First-principles data

## polar orthorhombic (Pca21) ZrO2, (001) film at -3% biaxial strain, lowest unconstrained path found for polarization reversal in 32 formula units
LDA results
remark: not checked against measurements; the path passes a structure below both polar states
ferroelectric switching energy barrier: 28.4 meV per formula unit

## wurtzite GaN with 8.33% B on the cation sublattice, (0001) film at -3% biaxial strain, one quasi-random Ga44B4N48 cell, uniform polarization reversal through the layered hexagonal structure
PBEsol results
remark: not checked against measurements
ferroelectric switching energy barrier: 540.7 meV per formula unit
ΔE(reversed − initial), same dopant site occupancy: -0.1 meV per formula unit

## wurtzite GaN with Lu on 8.33% of the cation sites, (0001) film at -1% biaxial strain, one quasi-random Ga44Lu4N48 cell, uniform polarization reversal through the layered hexagonal structure
LDA results
remark: not checked against measurements
ferroelectric switching energy barrier: 567.9 meV per formula unit
ΔE(reversed − initial), same dopant site occupancy: 0.0 meV per formula unit
spontaneous polarization P_s (half the switched charge along c): 135.6 μC cm⁻²

## wurtzite AlN with 8.33% B on the cation sublattice, stress-free, one quasi-random Al44B4N48 cell, lowest unconstrained path found for polarization reversal in 48 formula units
HSE06 on r²SCAN+rVV10 geometries results
remark: not checked against measurements
ferroelectric switching energy barrier: 81.9 meV per formula unit

## wurtzite GaN with Yb on 16.7% of the cation sites, stress-free, one quasi-random Ga40Yb8N48 cell, lowest unconstrained path found for polarization reversal in 48 formula units
r²SCAN results
remark: not checked against measurements
ferroelectric switching energy barrier: 92.4 meV per formula unit

## polar Pca2₁ phase of ZrO2 with 6.25 cat.% Ge, (001) film at -2% biaxial strain, one quasi-random Zr30Ge2O64 cell, lowest unconstrained path found for polarization reversal in 32 formula units
r²SCAN+rVV10 results
remark: not checked against measurements; the path passes a structure below both polar states
ferroelectric switching energy barrier: 7.5 meV per formula unit

## In/Nb co-substituted Pca2₁ HfO2 (In on 12.5% of cation sites, Nb on 12.5% of cation sites), stress-free, one quasi-random Hf24In4Nb4O64 cell, uniform polarization reversal with oxygen crossing the cation planes, through Pbcm
PBEsol results
remark: not checked against measurements
ferroelectric switching energy barrier: 146.9 meV per formula unit
ΔE(reversed − initial), same dopant site occupancy: 3.0 meV per formula unit
spontaneous polarization P_s (half the switched charge along c): 68.2 μC cm⁻²

## polar orthorhombic (Pca21) Hf0.5Zr0.5O2 with Dy on 6.25% of the cation sites and compensating vacancies on 1.56% of the O sites, stress-free, one quasi-random Hf15Zr15Dy2O63 cell, uniform polarization reversal with oxygen crossing the cation planes, through Pbcm
r²SCAN+rVV10 results
remark: not checked against measurements
ferroelectric switching energy barrier: 145.0 meV per formula unit
ΔE(reversed − initial), same dopant site occupancy: 3.7 meV per formula unit
spontaneous polarization P_s (half the switched charge along c): 66.2 μC cm⁻²

## wurtzite-phase AlN, (0001) film at -1% biaxial strain, uniform polarization reversal through the layered hexagonal structure
PBEsol results
remark: not checked against measurements
ferroelectric switching energy barrier: 478.8 meV per formula unit

## wurtzite-structure GaN containing 4.17 at.% calcium and 4.17 at.% titanium relative to total cations, stress-free, one quasi-random Ga44Ca2Ti2N48 cell, uniform polarization reversal through the layered hexagonal structure
LDA results
remark: not checked against measurements
ferroelectric switching energy barrier: 411.7 meV per formula unit
ΔE(reversed − initial), same dopant site occupancy: 2.7 meV per formula unit
spontaneous polarization P_s (half the switched charge along c): 133.7 μC cm⁻²

## Pca21-phase ZrO2 with silicon on 3.12% of its cation sites and charge-uncompensated vacancies on 1.56% of its O sites, stress-free, one quasi-random Zr31SiO63 cell, uniform polarization reversal through the tetragonal structure
PBEsol results
remark: not checked against measurements
ferroelectric switching energy barrier: 27.8 meV per formula unit
ΔE(reversed − initial), same dopant site occupancy: 13.2 meV per formula unit
spontaneous polarization P_s (half the switched charge along c): 50.7 μC cm⁻²

## polar orthorhombic (Pca21) HfO2 with Ca on 3.12% of the cation sites and compensating vacancies on 1.56% of the O sites, (111) film at +3% biaxial strain, one quasi-random Hf31CaO63 cell, lowest unconstrained path found for polarization reversal in 32 formula units
r²SCAN results
remark: not checked against measurements
ferroelectric switching energy barrier: 16.6 meV per formula unit

## wurtzite AlN with 16.7% Sc on the cation sublattice, (0001) film at +2% biaxial strain, one quasi-random Al40Sc8N48 cell, uniform polarization reversal through the layered hexagonal structure
PBEsol results
remark: not checked against measurements
ferroelectric switching energy barrier: 157.7 meV per formula unit
ΔE(reversed − initial), same dopant site occupancy: 0.6 meV per formula unit

## Y,Ti-codoped polar orthorhombic (Pca2_1) Hf0.5Zr0.5O2 with Y on 6.25% and Ti on 3.12% of the cation sites and compensating vacancies on 1.56% of the O sites, stress-free, one quasi-random Zr15Hf14Y2TiO63 cell, uniform polarization reversal with the polar and spacer layers swapping roles
r²SCAN+rVV10 results
remark: not checked against measurements
ferroelectric switching energy barrier: 33.2 meV per formula unit
ΔE(reversed − initial), same dopant site occupancy: 8.1 meV per formula unit
spontaneous polarization P_s (half the switched charge along c): 48.3 μC cm⁻²

## Al,Ce-codoped polar orthorhombic (Pca2_1) HfO2 with Al on 12.5% and Ce on 6.25% of the cation sites and compensating vacancies on 3.12% of the O sites, stress-free, one quasi-random Hf26Al4Ce2O62 cell, lowest unconstrained path found for polarization reversal in 32 formula units
PBEsol results
remark: not checked against measurements; the path passes a structure below both polar states
ferroelectric switching energy barrier: 13.2 meV per formula unit

## wurtzite Al0.75Sc0.25N with Y on 8.33% of the cation sites, (0001) film at -3% biaxial strain, one quasi-random Al32Sc12Y4N48 cell, uniform polarization reversal through the layered hexagonal structure
PBEsol results
remark: not checked against measurements
ferroelectric switching energy barrier: 452.8 meV per formula unit
ΔE(reversed − initial), same dopant site occupancy: 12.4 meV per formula unit

## polar Pca2₁ phase of HfO2 with 12.5 cat.% Ti, stress-free, one quasi-random Hf28Ti4O64 cell, uniform polarization reversal through the tetragonal structure
r²SCAN+rVV10 results
remark: not checked against measurements; the tetragonal structure is distorted
ferroelectric switching energy barrier: 68.4 meV per formula unit
ΔE(reversed − initial), same dopant site occupancy: 2.3 meV per formula unit
spontaneous polarization P_s (half the switched charge along c): 54.6 μC cm⁻²

## polar orthorhombic (Pca21) Hf0.5Zr0.5O2 with Pb on 6.25% of the cation sites and compensating vacancies on 3.12% of the O sites, stress-free, one quasi-random Hf15Zr15Pb2O62 cell, lowest unconstrained path found for polarization reversal in 32 formula units
LDA results
remark: not checked against measurements
ferroelectric switching energy barrier: 27.5 meV per formula unit

## wurtzite GaN with Zn on 6.25% of the cation sites and compensating vacancies on 2.08% of the N sites, stress-free, one quasi-random Ga45Zn3N47 cell, lowest unconstrained path found for polarization reversal in 48 formula units
LDA results
remark: not checked against measurements
ferroelectric switching energy barrier: 110.6 meV per formula unit

## polar orthorhombic (Pca21) HfO2 with Y on 6.25% of the cation sites and F on 3.12% of the anion sites, stress-free, one quasi-random Hf30Y2O62F2 cell, uniform polarization reversal with the polar and spacer layers swapping roles
PBEsol results
remark: not checked against measurements; another path to the same state is lower
ferroelectric switching energy barrier: 98.2 meV per formula unit

## wurtzite Al0.75Sc0.25N with 4.17% Y on the cation sublattice, stress-free, one quasi-random Al34Sc12Y2N48 cell, lowest unconstrained path found for polarization reversal in 48 formula units
r²SCAN+rVV10 results
remark: not checked against measurements
ferroelectric switching energy barrier: 71.1 meV per formula unit

## wurtzite-structure ZnO containing 25 at.% sodium and 25 at.% gallium relative to total cations, stress-free, one quasi-random Zn24Na12Ga12O48 cell, uniform polarization reversal through the layered hexagonal structure
HSE06 on r²SCAN+rVV10 geometries results
remark: not checked against measurements
ferroelectric switching energy barrier: 79.6 meV per formula unit

## Sc/Ta co-substituted Pca2₁ HfO2 (Sc on 12.5% of cation sites, Ta on 12.5% of cation sites), stress-free, one quasi-random Hf24Sc4Ta4O64 cell, uniform polarization reversal with oxygen crossing the cation planes, through Pbcm
LDA results
remark: not checked against measurements
ferroelectric switching energy barrier: 153.9 meV per formula unit
ΔE(reversed − initial), same dopant site occupancy: 0.6 meV per formula unit
spontaneous polarization P_s (half the switched charge along c): 67.6 μC cm⁻²

## wurtzite GaN with 8.33% Y on the cation sublattice, (0001) film at +2% biaxial strain, one quasi-random Ga44Y4N48 cell, lowest unconstrained path found for polarization reversal in 48 formula units
r²SCAN+rVV10 results
remark: not checked against measurements
ferroelectric switching energy barrier: 91.5 meV per formula unit

## wurtzite GaN with 50% Sc on the cation sublattice, (0001) film at -1% biaxial strain, one quasi-random Ga24Sc24N48 cell, uniform polarization reversal through the layered hexagonal structure
r²SCAN results
remark: not checked against measurements
ferroelectric switching energy barrier: 244.0 meV per formula unit
ΔE(reversed − initial), same dopant site occupancy: 1.3 meV per formula unit

## polar orthorhombic (Pca21) Hf0.5Zr0.5O2 with La on 6.25% of the cation sites and compensating vacancies on 1.56% of the O sites, (001) film at +1% biaxial strain, one quasi-random Hf15Zr15La2O63 cell, lowest unconstrained path found for polarization reversal in 32 formula units
PBEsol results
remark: not checked against measurements
ferroelectric switching energy barrier: 19.1 meV per formula unit

## wurtzite GaN with Gd on 25% of the cation sites, stress-free, one quasi-random Ga36Gd12N48 cell, lowest unconstrained path found for polarization reversal in 48 formula units
HSE06 on r²SCAN+rVV10 geometries results
remark: not checked against measurements
ferroelectric switching energy barrier: 76.1 meV per formula unit

## wurtzite Al0.67Sc0.33N with La on 8.33% of the cation sites, (0001) film at -2% biaxial strain, one quasi-random Al28Sc16La4N48 cell, lowest unconstrained path found for polarization reversal in 48 formula units
r²SCAN+rVV10 results
remark: not checked against measurements
ferroelectric switching energy barrier: 61.2 meV per formula unit

## polar orthorhombic (Pca21) ZrO2 with Ba on 3.12% of the cation sites and compensating vacancies on 1.56% of the O sites, (111) film at +3% biaxial strain, one quasi-random Zr31BaO63 cell, lowest unconstrained path found for polarization reversal in 32 formula units
LDA results
remark: not checked against measurements
ferroelectric switching energy barrier: 14.8 meV per formula unit

## Al/Ta co-substituted Pca2₁ HfO2 (Al on 6.25% of cation sites, Ta on 6.25% of cation sites), stress-free, one quasi-random Hf28Al2Ta2O64 cell, lowest unconstrained path found for polarization reversal in 32 formula units
PBEsol results
remark: not checked against measurements
ferroelectric switching energy barrier: 39.1 meV per formula unit

## polar orthorhombic (Pca21) HfO2 with Be on 3.12% of the cation sites and compensating vacancies on 1.56% of the O sites, stress-free, one quasi-random Hf31BeO63 cell, lowest unconstrained path found for polarization reversal in 32 formula units
HSE06 on r²SCAN+rVV10 geometries results
remark: not checked against measurements
ferroelectric switching energy barrier: 43.7 meV per formula unit

## w-AlN with 16.7% La on the cation sublattice, ordered as complete columns parallel to c, stress-free, Al40La8N48 cell, lowest unconstrained path found for polarization reversal in 48 formula units
r²SCAN+rVV10 results
remark: not checked against measurements
ferroelectric switching energy barrier: 85.3 meV per formula unit